Simulation summary

1. IGZO (space group #10), Zn vacancy defect paired with a H interstitial defect, ordered cation arrangement, net magnetization 1 μB (q = 0), 0 μB (q = -1): HSE06 + one-dimensional multiphonon theory (remark: one charge is never the lowest (negative U); the carrier changes its orbital on the way; such values missed their lab check badly, and real capture can be far faster) electron capture cross section by direct multiphonon emission at 300 K for the defect in charge state 0 5.3e-18 cm², electron capture cross section by direct multiphonon emission at 150 K for the defect in charge state 0 1.4e-18 cm², electron capture cross section by direct multiphonon emission at 450 K for the defect in charge state 0 1.3e-17 cm², direct multiphonon rate coefficient for electron capture at T = 300 K into the defect with initial charge q = 0 1.2e-10 cm³/s, thermal activation energy of σ$_{n}$ near 300 K, electron capture at q = 0 0.06 eV